Calculated properties

Formula  Case  Functional  Remark  Electron affinity (EA) [eV]
Br3 In2 P3 Si2  nanosheet  HSE  doubtful  3.81
Hf4ZrSe10  sheet, +3% biaxial strain in its plane  r²SCAN  -  4.89
In1 Sb1 Sn1 Te4  nanosheet  vdW-DF  doubtful  4.32
Bi2 S1 Sb2 Te5  nanosheet  r²SCAN  -  4.28